| formula | symmetry | system | theory | remark | result |
|---|---|---|---|---|---|
| cubic Al3Cu9Ge | P-43m | - | PBEsol | - | incompressibility 145 GPa |
| cubic HfIr4Sn4Ta3 | P-43m | - | anisotropic Eliashberg theory in r2SCAN | - | anisotropic Eliashberg Tc (r2SCAN) 0.5 K |
| rhombohedral ScSe2Y | R3m | - | r2SCAN | - | formation energy per atom -1.9 eV/atom |
| monoclinic O8Sn3Zr | P2/m | - | r2SCAN, Reuss's bound at 300 K | - | bulk modulus in the Reuss approximation at T = 300 K from the r2SCAN meta-GGA 198.2 GPa |
| cubic CaPtSn | F-43m | - | r2SCAN | - | net spin moment 0.0 μ_B/atom |
| monoclinic Hf3O12Pb4Ti | Pm | - | G0W0 with the Bethe-Salpeter equation (from r2SCAN) | only a ceiling | calculated Eb of the optical-gap exciton 0.39 eV |
| (101) tetragonal Co16Lu5Zr3 surface | P-4m2 | - | r2SCAN | - | E_surf 2.1 J/m2 |
| bismuthinite (Bi2S3) | Pnma | - | r2SCAN+D4 | - | net spin moment 0.0 μ_B/atom |
| tetragonal Co3Mn | P4/mmm | - | phonons alone in PBEsol, with the spins held in order, at 300 K | - | resistivity due to electron-phonon scattering at 300 K 15.07 μΩ-cm; electron mean free path due to electron-phonon scattering at 300 K 14.7 nm |
| hexagonal CuLa2Si3 | P-6m2 | spin-orbit: if heavy | anisotropic Eliashberg theory in r2SCAN | - | anisotropic Eliashberg Tc with the r2SCAN functional (incl. SOC correction, if any) 1.3 K |
| (11-20) hexagonal AlGaY surface | P63/mmc | - | PBEsol | - | electron work function 4.2 eV |
| monoclinic AsPt8S15 | P2/m | - | r2SCAN | - | incompressibility 47 GPa |